DFT results

| compound | space group | theory | effective mass of electrons [m₀] |
|---|---|---|---|
| ordered Cs0.5K0.5Te0.5Se0.5 | P3m1 | SCAN | 0.36 |